DFT results

MS2 gives a two-dimensional (2D) nanosheet of Br2Co (biaxially strained in plane by +1.5%) a net moment of 1.0 μB per atom.

DFT-PBE predicts that MoCoGe in P-62m has a net moment of 0.4 μB per atom.

DFT (LDA) gives a two-dimensional (2D) nanosheet of AlMnP2S6 a net moment of 0.4 μB per atom.

DFT-PBEsol gives tetragonal MnTe2Zn in #115 (+1.5% biaxial strain parallel to (001)) a net moment of 0.0 μB per atom.

vdW-DF gives Hf2ZrVO8 in Cmmm (-2.4% biaxial strain in the (001) plane) a net moment of 0.1 μB per atom.

DFT-PBE predicts that Rb2MnSe2 in Ibam (+5.4% shear strain between [010] and [100]) has a net moment of 1.0 μB per atom.

DFT-PBEsol gives tetragonal O6PbRu2Sr in #121 (+1% biaxial strain parallel to (110)) a net moment of 0.3 μB per atom.

PBE+U gives tetragonal FeO6RuSr2 in #139 a net moment of 0.0 μB per atom.

LAK gives rhombohedral Co2Cu3 in #166 (+3% biaxial strain parallel to (0001)) a net moment of 0.7 μB per atom.

DFT-PBEsol predicts that monoclinic Co3Fe5 in #12 (+2.4% biaxial strain parallel to (001)) has a net moment of 2.2 μB per atom.

PW91 gives tetragonal Au3Ir3Mn2 in #115 a net moment of 0.9 μB per atom.

DFT-r2SCAN predicts that LiCdCrF6 in P-31c has a net moment of 0.3 μB per atom.